| compound | space group | case | theory | remark | result |
|---|---|---|---|---|---|
| Ba$_3$CaRh$_2$O$_9$ | P$\bar{3}$m1, No. 164 | $\mathrm{Co_{Rh}}$, 1 out of 4 | DFT (PBEsol) | doubtful | density of states N(E) averaged over approximately E$_F$ ± 0.4 eV 0.494 states/eV per atom; total magnetic moment per cell 7.879 μ_B; largest atomic spin magnetic moment 1.050 μ_B |
| Sc2RuBi | P4/mmm | Hf substituting for Sc, 1 in 16 | TM | - | density of states N(E) averaged over approximately E$_F$ ± 0.4 eV 0.438 states/eV per atom |
| Ti10Ge3Si3 | Amm2 | - | r²SCAN+SOC | - | density of states N(E) averaged over approximately E$_F$ ± 0.4 eV 0.651 states/eV per atom |
| Hf$_4$BiAsP$_2$ | P$\bar{6}$m2, No. 187 | $\mathrm{Ta_{Hf}}$ (3-fold site), 1 out of 16 | r²SCAN+SOC | - | density of states N(E) averaged over approximately E$_F$ ± 0.4 eV 0.239 states/eV per atom |